Computed values

Formula & System & Method & Remark & Stable charge state q at E$_{F}$ = E$_{V}$ (amorphous ZrO$_{2}$) [e] & Stable charge state at the CBM of amorphous ZrO$_{2}$ [e] \\
\hline
zirconium substituting for aluminum near the interface of amorphous ZrO$_{2}$ on amorphous Al$_{2}$O$_{3}$ & interface 1, depth 0.8 Å into a-Al$_{2}$O$_{3}$, 5 oxygen neighbors & DFT-HSE06 & one site in one model; shallow levels aren't counted; includes a wider rearrangement of the stack & 1 & -1 \\